First-principles data

amorphous Mg0.5Sr0.5O0.61N0.26 on GaN | r²SCAN (remark: a learned potential made the glass) | insulator density 3.697 g/cm³
GaN/a-La0.7Mg0.3O1.35 interface | r²SCAN (remark: a learned potential made the glass) | insulator density 5.344 g/cm³ | insulator's optical permittivity 3.833
amorphous Ta0.7Er0.3O2.2 on 4H-SiC | r²SCAN (remark: a learned potential made the glass) | insulator density 7.731 g/cm³ | insulator's optical permittivity 3.921
amorphous Zr0.6Ge0.4O2 on 3C-SiC | r²SCAN (remark: a learned potential made the glass; this method failed its lab check) | insulator density 4.411 g/cm³ | insulator's optical permittivity 3.537